Relaxed structures from a DFT study of an O vacancy near the interface of SiO2 on Si0.75Ge0.25(001) strained to Si

They can include metastable forms and reference structures, such as a clean host or a free molecule. Learned potentials proposed many of the starting structures, and made any amorphous part.

A reaction's end (ClGe20H7O68Si113), relaxed in r2SCAN:
209
Lattice="10.8886 0 0 0 10.8886 0 0.5327 0.1803 30.2467" pbc="T T T"
O 2.83 8.194 0.14
O 8.342 2.71 0.238
Si 4.391 4.114 0.623
Si 1.665 7.105 0.584
Si 3.956 9.314 0.613
Si 1.298 1.278 0.695
Si 7.259 1.568 0.745
Si 9.156 9.11 0.736
Si 9.458 3.784 0.817
Si 7.467 7.384 0.756
Si 2.812 5.415 1.843
Si 5.594 8.202 1.94
Si 2.845 0.038 1.956
Si 5.688 2.773 2.034
Si 8.337 5.525 1.958
Si 0.108 8.207 1.96
Si 8.299 10.853 2.084
Si 0.062 2.611 2.162
Si 4.23 1.403 3.317
Si 1.51 4.069 3.318
Si 4.215 6.772 3.253
Si 1.488 9.555 3.335
Si 7.011 4.149 3.385
Si 9.715 6.806 3.371
Si 6.866 9.551 3.404
Si 9.627 1.28 3.506
Si 2.885 8.17 4.65
Si 2.89 2.758 4.707
Ge 5.548 5.444 4.739
Si 8.311 8.186 4.709
Si 8.324 2.755 4.772
Ge 0.151 5.41 4.761
Ge 0.139 10.823 4.833
Ge 5.524 10.91 4.786
Ge 1.552 6.832 6.13
Ge 6.959 6.835 6.146
Si 4.172 9.495 6.138
Ge 1.535 1.392 6.152
Ge 6.948 1.407 6.175
Si 4.207 4.075 6.157
Si 9.674 4.055 6.179
Si 9.627 9.477 6.188
Si 2.885 5.443 7.545
Si 8.318 5.424 7.526
Si 0.132 8.152 7.534
Si 5.559 8.189 7.534
Si 2.863 10.867 7.532
Si 8.31 10.883 7.549
Si 0.141 2.722 7.562
Si 5.565 2.752 7.552
Si 4.204 1.373 8.876
Si 9.655 1.365 8.927
Si 1.529 4.066 8.902
Si 6.966 4.076 8.908
Si 4.219 6.824 8.922
Si 9.669 6.786 8.885
Si 1.499 9.509 8.893
Si 6.935 9.53 8.901
Si 8.316 8.155 10.228
Si 2.899 2.731 10.276
Si 8.315 2.74 10.309
Ge 5.589 5.427 10.304
Ge 11.019 5.401 10.284
Si 2.861 8.192 10.292
Ge 5.543 10.903 10.28
Ge 11.022 10.857 10.304
Si 9.632 9.46 11.649
Ge 1.553 1.372 11.699
Ge 6.908 1.404 11.724
Si 4.235 4.05 11.708
Si 9.671 4.062 11.722
Ge 1.526 6.782 11.703
Ge 6.995 6.823 11.706
Si 4.18 9.562 11.695
Si 10.95 8.098 13.047
Si 5.569 8.222 13.004
Si 8.267 10.81 12.985
Si 11.061 2.726 13.071
Si 2.93 5.412 13.088
Si 8.35 5.429 13.12
Si 5.545 2.768 13.191
Si 2.879 10.902 13.154
Si 9.634 1.285 14.261
Si 1.449 9.428 14.344
Si 4.289 6.863 14.386
Si 6.925 9.503 14.409
Si 1.573 4.058 14.455
Si 6.987 4.131 14.525
Si 9.646 6.796 14.547
Si 4.2 1.4 14.604
Si 10.906 10.739 15.603
Si 8.389 2.644 15.706
Si 2.846 8.144 15.718
Ge 11.103 5.42 15.872
Ge 5.779 5.732 15.884
Si 8.227 8.185 15.86
Ge 5.652 10.879 15.878
Si 3.026 2.954 16.005
O 1.056 0.848 16.387
Si 10.079 3.608 16.998
Si 4.207 4.604 17.122
Si 4.086 9.554 17.081
Si 9.399 9.746 17.083
Si 7.311 1.157 17.152
Si 1.832 6.599 17.172
Si 0.792 1.992 17.502
O 2.303 2.609 17.498
H 3.161 10.617 17.53
Ge 6.902 7.162 17.623
O 3.045 5.63 17.71
O 8.393 10.918 17.666
O 6.771 2.007 18.434
O 5.025 4.02 18.401
H 9.622 3.957 18.354
O 10 8.963 18.394
O 1.167 7.292 18.52
O 11.153 1.242 18.837
Si 5.296 8.542 18.834
Si 6.311 3.386 19.142
O 9.662 6.385 19.131
O 7.56 4.43 19.218
Si 10.619 7.697 19.189
Si 8.089 5.971 19.405
H 2.196 8.651 19.388
O 5.945 9.942 19.507
Cl 2.608 9.748 19.943
Si 10.772 1.378 20.401
O 5.796 3.049 20.619
O 9.166 1.347 20.694
O 10.926 8.23 20.689
O 0.551 2.753 20.893
O 7.987 6.259 21.014
Si 5.593 10.476 21.007
O 4.505 0.783 21.09
Si 4.704 7.727 21.099
O 3.18 2.998 21.22
O 0.446 10.959 21.168
O 3.191 7.198 21.412
Si 4.627 2.353 21.486
O 1.603 5.057 21.581
Si 10.723 9.535 21.644
O 6.905 0.247 21.652
Si 8.483 0.385 21.825
Si 1.718 3.438 21.77
O 5.049 9.17 21.814
O 9.12 9.78 21.751
O 5.631 6.629 21.861
Si 7.07 6.086 22.345
Si 2.446 6.162 22.408
O 6.966 4.54 22.837
O 5.117 2.576 23.016
O 0.505 9.267 23.077
O 8.774 1.014 23.278
O 1.446 2.943 23.279
O 3.542 5.336 23.275
O 1.52 6.91 23.487
O 7.634 6.955 23.598
Si 6.167 3.518 23.82
H 1.923 3.338 24.017
Si 0.626 8.071 24.147
O 10.057 7.48 24.448
Si 8.093 1.241 24.719
O 7.17 2.569 24.656
Si 3.917 5.172 24.832
O 5.329 4.4 24.889
Si 8.559 7.17 24.915
O 7.204 10.82 25.122
O 2.719 4.272 25.478
O 4.041 6.615 25.528
O 1.278 8.607 25.511
O 9.308 1.477 25.757
O 8.605 5.789 25.776
O 8.026 8.404 25.839
O 5.485 8.829 25.93
H 2.765 10.599 25.989
Si 6.924 9.568 26.12
O 0.751 2.739 26.372
Si 4.553 7.688 26.625
Si 2.113 9.445 26.616
Si 2.038 3.619 26.799
Si 10.158 2.265 26.874
O 9.345 3.624 27.246
Si 8.943 5.198 27.245
O 3.253 8.444 27.233
O 3.136 2.672 27.509
O 5.323 4.165 27.644
O 6.952 10.2 27.623
O 5.398 6.849 27.74
O 1.642 4.828 27.788
O 1.099 9.977 27.764
O 10.181 6.051 27.892
O 5.362 1.45 27.958
O 10.372 1.212 28.095
O 7.61 5.383 28.133
Si 4.576 2.839 28.222
Si 6.016 5.47 28.336
Si 6.168 0.242 28.696
Si 0.58 5.56 28.76
Si 11.032 10.783 28.789
O 9.922 9.764 29.402
O 1.376 6.761 29.496
O 5.131 10.191 29.518
H 7.708 7.341 29.569
O 7.231 0.955 29.677
O 4.409 3.134 29.811
O 10.918 4.478 29.822
H 2.349 2.4 29.946
O 5.72 5.401 29.935
O 0.972 0.343 30.1

A reaction's end (ClGe20H7O68Si113), relaxed in r2SCAN:
209
Lattice="10.8886 0 0 0 10.8886 0 0.5327 0.1803 30.2467" pbc="T T T"
O 2.829 8.192 0.136
O 8.342 2.708 0.235
Si 4.387 4.115 0.619
Si 1.663 7.105 0.581
Si 3.954 9.313 0.611
Si 1.295 1.277 0.691
Si 7.258 1.568 0.743
Si 9.154 9.109 0.734
Si 9.457 3.783 0.814
Si 7.465 7.382 0.754
Si 2.811 5.414 1.84
Si 5.592 8.201 1.937
Si 2.843 0.037 1.952
Si 5.686 2.772 2.029
Si 8.336 5.524 1.955
Si 0.107 8.206 1.957
Si 8.298 10.852 2.082
Si 0.063 2.611 2.158
Si 4.229 1.401 3.312
Si 1.51 4.068 3.316
Si 4.215 6.77 3.25
Si 1.487 9.553 3.333
Si 7.01 4.147 3.381
Si 9.715 6.804 3.368
Si 6.866 9.549 3.401
Si 9.628 1.278 3.502
Si 2.886 8.168 4.648
Si 2.891 2.755 4.704
Ge 5.548 5.442 4.736
Si 8.312 8.184 4.706
Si 8.325 2.753 4.767
Ge 0.152 5.408 4.758
Ge 0.139 10.821 4.83
Ge 5.524 10.909 4.782
Ge 1.537 1.389 6.148
Ge 1.554 6.829 6.127
Ge 6.961 6.833 6.143
Si 4.174 9.493 6.135
Ge 6.95 1.404 6.171
Si 4.208 4.071 6.153
Si 9.676 4.052 6.175
Si 9.629 9.473 6.185
Si 5.567 2.749 7.548
Si 2.887 5.439 7.541
Si 8.32 5.421 7.522
Si 0.134 8.148 7.53
Si 5.561 8.186 7.531
Si 2.866 10.865 7.529
Si 8.312 10.88 7.545
Si 0.143 2.72 7.558
Si 4.207 1.371 8.874
Si 9.659 1.361 8.922
Si 1.532 4.062 8.898
Si 6.97 4.071 8.904
Si 4.223 6.819 8.918
Si 9.671 6.782 8.883
Si 1.503 9.504 8.888
Si 6.938 9.526 8.898
Si 8.318 8.152 10.227
Si 2.903 2.728 10.275
Si 8.319 2.735 10.304
Ge 5.594 5.423 10.299
Ge 11.023 5.397 10.28
Si 2.866 8.187 10.288
Ge 5.547 10.9 10.277
Ge 11.027 10.851 10.297
Si 9.638 9.456 11.645
Ge 1.558 1.363 11.694
Ge 6.914 1.399 11.721
Si 4.241 4.049 11.705
Si 9.677 4.056 11.717
Ge 1.53 6.778 11.699
Ge 6.998 6.817 11.705
Si 4.187 9.555 11.692
Si 10.955 8.092 13.043
Si 5.575 8.218 13.004
Si 8.276 10.806 12.981
Si 11.065 2.715 13.063
Si 2.937 5.412 13.085
Si 8.357 5.422 13.115
Si 5.552 2.763 13.186
Si 2.885 10.893 13.151
Si 9.638 1.281 14.262
Si 1.452 9.423 14.342
Si 1.582 4.044 14.439
Si 4.286 6.87 14.391
Si 6.941 9.494 14.405
Si 6.995 4.126 14.521
Si 9.656 6.785 14.542
Si 4.211 1.39 14.597
Si 10.911 10.733 15.602
Si 8.396 2.641 15.711
Si 2.838 8.146 15.733
Ge 11.122 5.408 15.853
Ge 5.783 5.729 15.872
Si 8.242 8.177 15.859
Ge 5.669 10.872 15.869
Si 3.034 2.943 15.992
O 1.063 0.84 16.386
Si 10.091 3.609 16.991
Si 4.218 4.592 17.105
Si 4.096 9.561 17.076
Si 9.414 9.734 17.09
Si 7.323 1.147 17.155
Si 1.835 6.58 17.178
Si 0.801 1.989 17.495
O 2.312 2.604 17.488
H 3.223 10.662 17.549
Ge 6.904 7.153 17.613
O 3.06 5.614 17.699
O 8.404 10.906 17.669
H 9.645 3.968 18.349
O 6.784 1.99 18.446
O 5.04 3.999 18.379
O 10.02 8.955 18.4
O 1.135 7.196 18.52
O 11.171 1.238 18.837
Si 5.299 8.539 18.816
Si 6.322 3.379 19.134
O 7.57 4.423 19.208
O 9.642 6.391 19.154
Si 10.635 7.68 19.189
Si 8.076 5.97 19.401
O 5.943 9.938 19.496
Cl 2.543 9.698 19.759
Si 10.78 1.364 20.398
H 2.325 8.68 20.529
O 5.802 3.073 20.618
O 9.172 1.335 20.687
O 10.936 8.214 20.701
O 0.555 2.739 20.899
O 7.942 6.263 21.009
Si 5.575 10.49 20.984
O 4.507 0.808 21.058
Si 4.71 7.731 21.092
O 3.185 3.021 21.212
O 0.446 10.934 21.157
O 3.167 7.239 21.418
Si 4.629 2.369 21.472
O 6.894 0.242 21.64
O 1.598 5.065 21.573
Si 10.7 9.525 21.642
O 9.101 9.771 21.743
Si 8.472 0.381 21.813
Si 1.718 3.443 21.764
O 5.006 9.19 21.79
O 5.603 6.64 21.893
Si 7.051 6.089 22.352
Si 2.431 6.168 22.408
O 6.954 4.544 22.843
O 5.111 2.576 23.008
O 0.487 9.266 23.076
O 8.762 1.01 23.267
O 1.452 2.956 23.276
O 3.537 5.353 23.268
O 1.505 6.914 23.485
O 7.626 6.959 23.599
Si 6.157 3.514 23.819
H 1.928 3.355 24.013
Si 0.612 8.074 24.152
O 10.047 7.479 24.455
Si 8.088 1.239 24.712
O 7.163 2.566 24.653
Si 3.909 5.178 24.826
O 5.314 4.395 24.886
Si 8.549 7.167 24.919
O 7.203 10.817 25.119
O 2.704 4.284 25.468
O 4.04 6.62 25.522
O 1.272 8.611 25.51
O 9.309 1.48 25.743
O 8.595 5.784 25.773
O 8.018 8.4 25.843
O 5.479 8.833 25.929
H 2.764 10.599 25.989
Si 6.92 9.569 26.121
O 0.748 2.74 26.37
Si 4.551 7.689 26.624
Si 2.11 9.446 26.617
Si 2.035 3.622 26.793
Si 10.154 2.263 26.867
O 9.338 3.62 27.24
Si 8.94 5.195 27.242
O 3.248 8.441 27.231
O 3.14 2.676 27.492
O 5.327 4.166 27.639
O 6.95 10.202 27.622
O 5.397 6.849 27.735
O 1.644 4.827 27.787
O 1.098 9.976 27.765
O 10.182 6.047 27.882
O 5.36 1.451 27.956
O 10.364 1.207 28.085
O 7.61 5.384 28.134
Si 4.576 2.842 28.216
Si 6.016 5.471 28.334
Si 6.165 0.243 28.695
Si 0.579 5.559 28.756
Si 11.026 10.782 28.787
O 9.917 9.761 29.398
O 1.372 6.761 29.492
O 5.128 10.19 29.515
H 7.707 7.341 29.566
O 7.23 0.955 29.675
O 4.403 3.138 29.803
O 10.914 4.478 29.816
H 2.348 2.394 29.938
O 5.717 5.402 29.932
O 0.961 0.346 30.098

A reaction's end (ClGe20H7O68Si113), relaxed in r2SCAN:
209
Lattice="10.8886 0 0 0 10.8886 0 0.5327 0.1803 30.2467" pbc="T T T"
O 2.83 8.181 0.148
O 8.34 2.692 0.227
Si 1.684 7.076 0.59
Si 3.953 9.302 0.616
Si 1.297 1.25 0.693
Si 7.272 1.54 0.743
Si 4.43 4.071 0.65
Si 7.464 7.354 0.731
Si 9.165 9.068 0.73
Si 9.461 3.743 0.84
Si 2.829 5.387 1.831
Si 8.333 5.506 1.94
Si 5.594 8.183 1.917
Si 2.846 0.029 1.953
Si 0.113 8.18 1.951
Si 5.711 2.74 2.054
Si 8.311 10.825 2.069
Si 0.051 2.561 2.172
Si 4.208 6.764 3.234
Si 4.221 1.397 3.308
Si 1.499 4.052 3.289
Si 1.475 9.55 3.317
Si 7.011 4.146 3.379
Si 9.7 6.796 3.351
Si 6.856 9.542 3.375
Si 9.607 1.255 3.511
Si 2.871 8.168 4.619
Si 2.876 2.758 4.683
Ge 0.139 5.401 4.724
Ge 5.536 5.444 4.716
Si 8.295 8.184 4.68
Si 8.313 2.752 4.757
Ge 0.128 10.809 4.821
Ge 5.513 10.905 4.755
Ge 1.509 1.405 6.118
Ge 6.917 1.418 6.14
Si 4.179 4.088 6.124
Si 9.656 4.067 6.146
Ge 1.522 6.839 6.086
Ge 6.932 6.851 6.113
Si 4.146 9.511 6.096
Si 9.597 9.48 6.161
Si 11.004 2.742 7.521
Si 5.534 2.768 7.51
Si 8.293 5.443 7.479
Si 2.853 5.463 7.499
Si 5.527 8.216 7.485
Si 10.99 8.157 7.491
Si 2.837 10.885 7.487
Si 8.278 10.901 7.506
Si 4.163 1.403 8.827
Si 6.93 4.105 8.849
Si 9.628 6.81 8.842
Si 1.462 9.531 8.831
Si 9.615 1.396 8.87
Si 1.49 4.098 8.854
Si 4.173 6.867 8.857
Si 6.891 9.562 8.851
Si 2.862 2.773 10.217
Si 8.275 2.775 10.246
Ge 10.974 5.43 10.236
Ge 5.554 5.487 10.211
Si 2.812 8.224 10.237
Si 8.27 8.193 10.169
Ge 5.496 10.936 10.226
Ge 10.982 10.884 10.223
Ge 1.497 1.407 11.606
Si 4.189 4.146 11.605
Ge 1.455 6.836 11.647
Ge 6.937 6.871 11.637
Si 9.578 9.517 11.572
Si 4.123 9.6 11.633
Ge 6.852 1.459 11.651
Si 9.614 4.102 11.666
Si 5.511 8.265 12.942
Si 8.212 10.864 12.903
Si 11.002 2.741 12.981
Si 2.874 5.474 13.009
Si 8.286 5.486 13.049
Si 10.867 8.157 12.98
Si 5.506 2.887 13.063
Si 2.811 10.951 13.067
Si 9.561 1.336 14.193
Si 1.515 4.08 14.327
Si 4.208 6.933 14.327
Si 1.359 9.494 14.265
Si 6.876 9.56 14.323
Si 4.138 1.54 14.411
Si 6.931 4.204 14.465
Si 9.55 6.862 14.481
Si 10.811 10.789 15.545
Ge 5.651 0.223 15.631
Si 8.377 2.749 15.643
Si 2.773 8.254 15.644
Ge 11.062 5.464 15.696
Ge 5.681 5.778 15.821
Si 8.123 8.246 15.839
Si 2.973 3.01 15.884
O 0.943 0.949 16.28
Si 3.978 9.93 16.735
Si 10.059 3.72 16.948
Si 1.737 6.639 17.03
Si 7.267 1.275 17.052
Si 4.115 4.638 17.056
Si 9.31 9.806 17.06
Si 0.753 2.066 17.434
O 2.277 2.643 17.383
H 3.05 10.879 17.399
O 2.919 5.643 17.582
Ge 6.685 7.249 17.571
O 8.285 10.99 17.592
O 6.683 2.093 18.336
H 9.568 4.147 18.271
O 0.846 7.157 18.28
O 4.886 4.052 18.372
Si 5.074 8.877 18.395
O 9.881 9.056 18.405
O 11.201 1.278 18.776
Si 6.209 3.45 19.078
O 7.422 4.538 19.125
Si 10.485 7.721 19.11
O 9.381 6.528 19.202
Cl 3.294 8.315 19.339
Si 7.824 6.093 19.435
O 5.826 9.859 19.466
Si 10.951 1.276 20.369
H 5.259 7.039 20.453
O 5.805 3.075 20.581
O 11.031 8.162 20.568
O 9.363 1.233 20.732
O 0.708 2.642 20.917
O 7.605 6.303 21.042
Si 5.645 10.393 20.991
O 0.707 10.794 20.973
O 4.625 0.748 21.132
O 3.277 2.955 21.342
Si 4.734 2.319 21.521
O 7.069 10.952 21.471
Si 10.927 9.432 21.565
O 1.666 5.007 21.687
Si 4.823 7.563 21.748
Si 8.612 0.275 21.811
Si 1.799 3.375 21.849
O 9.347 9.721 21.808
O 5.123 9.152 21.89
O 3.255 7.249 22.019
Si 7.196 6.094 22.603
Si 2.419 6.041 22.683
O 5.738 6.765 22.834
O 5.31 2.529 23.021
O 7.146 4.517 22.995
O 0.747 9.081 22.958
O 8.745 0.936 23.271
O 1.467 2.866 23.343
O 3.515 5.118 23.432
O 8.211 6.903 23.566
O 1.405 6.676 23.766
Si 6.299 3.463 23.902
H 1.961 3.217 24.091
Si 0.813 8.108 24.239
Si 8.137 1.135 24.745
O 7.253 2.488 24.761
O 10.262 7.83 24.883
O 5.432 4.32 24.967
Si 3.992 5.034 24.962
Si 8.801 7.198 25.042
O 7.243 10.715 25.138
O 1.711 8.831 25.352
O 2.834 4.098 25.608
O 4.059 6.496 25.63
O 9.381 1.353 25.754
O 8.831 5.761 25.8
O 7.977 8.283 25.925
O 5.467 8.768 25.949
Si 6.917 9.486 26.153
O 0.797 2.627 26.397
H 3.055 10.698 26.372
Si 4.582 7.61 26.682
Si 2.299 9.488 26.706
Si 10.196 2.169 26.878
Si 2.063 3.498 26.888
O 9.399 3.538 27.24
Si 9.009 5.114 27.269
O 3.305 8.362 27.339
O 6.949 10.14 27.645
O 3.112 2.546 27.657
O 5.258 4.131 27.678
O 1.105 9.894 27.731
O 1.64 4.743 27.818
O 5.464 6.806 27.788
O 5.41 1.427 27.954
O 10.186 5.974 28.003
O 10.387 1.139 28.117
O 7.618 5.264 28.067
Si 4.583 2.776 28.279
Si 6.042 5.399 28.348
Si 6.18 0.205 28.704
Si 0.616 5.491 28.813
Si 11.071 10.71 28.781
O 9.957 9.702 29.399
O 1.416 6.712 29.502
H 7.711 7.308 29.541
O 5.114 10.184 29.518
O 7.247 0.908 29.687
O 4.462 3.057 29.871
O 10.989 4.413 29.891
H 2.331 2.416 29.98
O 5.791 5.326 29.954
O 1.039 0.284 30.069

A reaction's end (ClGe20H7O68Si113), relaxed in HSE06:
209
Lattice="10.8886 0 0 0 10.8886 0 0.5327 0.1803 30.2467" pbc="T T T"
O 2.838 8.189 0.169
O 8.339 2.713 0.268
Si 4.402 4.122 0.631
Si 1.675 7.099 0.605
Si 3.961 9.31 0.638
Si 1.304 1.269 0.711
Si 7.26 1.567 0.763
Si 9.458 3.783 0.841
Si 7.479 7.383 0.785
Si 9.169 9.113 0.755
Si 2.827 5.417 1.86
Si 2.841 0.026 1.977
Si 5.686 2.77 2.044
Si 8.34 5.523 1.984
Si 0.114 8.201 1.975
Si 5.601 8.2 1.957
Si 8.302 10.852 2.098
Si 0.068 2.605 2.172
Si 4.227 1.401 3.325
Si 1.518 4.066 3.323
Si 4.221 6.773 3.269
Si 7.008 4.145 3.397
Si 9.718 6.806 3.385
Si 1.489 9.546 3.353
Si 6.871 9.549 3.414
Si 9.629 1.28 3.517
Si 2.892 2.756 4.715
Si 2.888 8.167 4.662
Si 8.313 8.186 4.716
Si 8.325 2.754 4.777
Ge 0.157 5.406 4.766
Ge 5.548 5.441 4.75
Ge 0.137 10.819 4.842
Ge 5.523 10.909 4.791
Ge 1.554 6.828 6.138
Si 4.173 9.495 6.145
Ge 1.534 1.391 6.157
Ge 6.948 1.406 6.179
Si 4.205 4.072 6.164
Si 9.675 4.053 6.182
Ge 6.96 6.835 6.153
Si 9.625 9.474 6.196
Si 2.885 5.44 7.55
Si 8.319 5.421 7.526
Si 11.018 8.15 7.535
Si 5.557 8.188 7.537
Si 2.863 10.865 7.534
Si 0.137 2.721 7.564
Si 5.563 2.751 7.554
Si 8.308 10.881 7.552
Si 4.201 1.372 8.873
Si 9.65 1.365 8.925
Si 1.527 4.063 8.9
Si 6.965 4.074 8.905
Si 4.216 6.824 8.921
Si 9.667 6.785 8.883
Si 1.496 9.507 8.89
Si 6.934 9.528 8.9
Si 8.313 8.154 10.222
Si 2.897 2.729 10.27
Si 8.31 2.738 10.304
Ge 5.587 5.426 10.297
Ge 11.017 5.401 10.28
Si 2.856 8.191 10.287
Ge 5.54 10.903 10.276
Ge 11.018 10.855 10.297
Si 9.627 9.458 11.641
Ge 1.549 1.37 11.69
Ge 6.904 1.404 11.722
Si 4.23 4.048 11.698
Si 9.664 4.062 11.712
Ge 1.521 6.783 11.699
Ge 6.99 6.823 11.698
Si 4.173 9.562 11.686
Si 10.944 8.101 13.04
Si 5.559 8.222 12.991
Si 8.263 10.804 12.977
Si 11.053 2.726 13.054
Si 2.929 5.41 13.076
Si 8.343 5.427 13.107
Si 2.874 10.899 13.145
Si 5.536 2.767 13.182
Si 9.632 1.284 14.243
Si 1.446 9.43 14.337
Si 1.564 4.056 14.431
Si 4.282 6.863 14.371
Si 6.911 9.501 14.394
Si 6.978 4.132 14.508
Si 9.632 6.8 14.529
Si 4.189 1.398 14.592
Si 10.896 10.738 15.588
Si 8.38 2.641 15.676
Si 2.843 8.141 15.706
Ge 11.095 5.422 15.838
Si 8.205 8.178 15.842
Ge 5.773 5.734 15.869
Ge 5.639 10.874 15.866
Si 3.009 2.953 15.981
O 1.032 0.832 16.401
Si 10.066 3.613 16.959
Si 7.305 1.157 17.127
Si 4.193 4.6 17.096
Si 1.822 6.593 17.148
Si 4.08 9.545 17.08
Si 9.38 9.739 17.051
Si 0.775 2.002 17.485
O 2.285 2.612 17.468
H 3.149 10.604 17.525
Ge 6.888 7.158 17.614
O 8.386 10.918 17.633
O 3.032 5.623 17.683
H 9.601 3.976 18.307
O 6.768 2.013 18.404
O 5.02 4.012 18.366
O 9.986 8.948 18.351
O 1.15 7.286 18.49
O 11.133 1.294 18.837
Si 5.288 8.54 18.838
Si 6.3 3.385 19.116
O 9.648 6.385 19.12
O 7.548 4.428 19.197
Si 10.607 7.695 19.157
Si 8.081 5.964 19.395
H 2.198 8.635 19.384
O 5.943 9.933 19.506
Cl 2.626 9.724 19.933
Si 10.771 1.394 20.404
O 5.779 3.051 20.59
O 10.916 8.242 20.649
O 9.172 1.359 20.718
O 0.553 2.755 20.919
O 7.981 6.238 21.004
Si 5.597 10.473 21.002
O 4.513 0.782 21.08
Si 4.71 7.731 21.108
O 0.453 10.956 21.127
O 3.178 2.987 21.236
O 3.206 7.188 21.423
Si 4.63 2.349 21.475
O 6.914 0.236 21.64
O 1.612 5.053 21.604
Si 10.729 9.539 21.612
O 9.132 9.786 21.74
Si 8.487 0.383 21.83
Si 1.722 3.436 21.79
O 5.047 9.177 21.814
O 5.651 6.654 21.876
Si 7.083 6.09 22.349
Si 2.452 6.164 22.422
O 6.958 4.55 22.849
O 5.135 2.571 22.996
O 0.522 9.268 23.036
O 8.764 0.992 23.291
O 1.453 2.942 23.298
O 3.542 5.345 23.295
O 1.521 6.921 23.488
O 7.676 6.95 23.593
Si 6.165 3.514 23.816
H 1.916 3.346 24.036
Si 0.642 8.1 24.133
O 10.074 7.531 24.463
O 7.17 2.567 24.648
Si 8.09 1.241 24.728
Si 3.917 5.166 24.846
O 5.314 4.372 24.892
Si 8.582 7.187 24.918
O 7.203 10.829 25.152
O 2.71 4.282 25.495
O 4.063 6.604 25.542
O 1.309 8.665 25.474
O 9.309 1.495 25.754
O 8.651 5.81 25.78
O 8.02 8.409 25.836
O 5.488 8.825 25.953
H 2.796 10.63 26.038
Si 6.922 9.571 26.139
O 0.759 2.734 26.39
Si 4.555 7.683 26.639
Si 2.124 9.463 26.619
Si 2.04 3.619 26.814
Si 10.161 2.268 26.877
O 9.357 3.633 27.246
Si 8.961 5.208 27.248
O 3.247 8.437 27.226
O 3.149 2.682 27.516
O 6.942 10.198 27.643
O 5.346 4.159 27.658
O 1.637 4.814 27.812
O 5.387 6.843 27.759
O 1.092 9.97 27.761
O 10.192 6.049 27.917
O 5.359 1.451 27.99
O 10.365 1.201 28.086
O 7.616 5.401 28.116
Si 4.584 2.846 28.237
Si 6.027 5.47 28.343
Si 6.168 0.242 28.72
Si 0.585 5.553 28.785
Si 11.035 10.782 28.788
O 9.937 9.765 29.424
O 1.391 6.744 29.523
H 7.727 7.329 29.6
O 5.139 10.194 29.551
O 7.233 0.955 29.696
O 4.404 3.156 29.819
O 10.915 4.484 29.85
O 5.746 5.395 29.943
H 2.392 2.395 29.989
O 0.984 0.359 30.084
